Calculated properties

SiSn [F-43m], (110) surface, 10.7 Å film, hydrogen-capped by PBE+D2 => electron affinity 3.62 eV
(0001)-oriented rhombohedral In2O3 surface, 12.3-Å-thick slab by DFT (PBE) => electron affinity 5.02 eV; vs expt.: In2O3 (Ia-3): electron affinity 4.5 eV